| Compound | Space group | Case | Theory | VBM depth below vacuum [eV] |
|---|---|---|---|---|
| AlSiP₃ | Pnma | (001) surface, 9.1 Å thick film | HSE03 | 5.41 |